First-principles data

According to rev-vdW-DF2, the strontium iridium rhodium oxide SrIrRhO₆ (P312) (remark: doubtful: it includes the strain energy of another functional's geometry) has a SrIr₂O₆–SrRh₂O₆ mixing energy (P3̄1m endmembers as reference) of -21.78 meV atom⁻¹.